First-principles data

MVS gives K incorporated on the Sr sublattice (K_Sr) in H2 O2 Sr1 (space group Pnma) (1-in-8 replacement) a total magnetic moment per cell of 0.997 μ_B and a maximum site-projected spin moment of 0.183 μ_B.
PET-OMat-S (machine-learned potential) gives a (001) slab of intermetallic BaCaSn (space group Pnma) (19.1 Å thick layer) a surface formation energy of 0.45 J/m².